Computed values

Cs2Ni(SO4)2·6H2O [P21/c] by r2SCAN+U -> electric field gradient (EFG) Vzz at cesium nuclei 3.22 ×10²¹ V/m², Cs-site field-gradient asymmetry parameter 0.87, absolute value of the nuclear quadrupole coupling constant of cesium 0.267 MHz, highest zero-field quadrupole resonance frequency of the Cs nuclei 0.053 MHz, electric field gradient (EFG) Vzz at nickel nuclei -2.32 ×10²¹ V/m², Ni-site field-gradient asymmetry parameter 0.64
UCo6Ge6 [P6/mmm] by r²SCAN -> average Bader charge of U 1.39 e, average Bader charge of Co -0.16 e, average Bader charge of Ge -0.07 e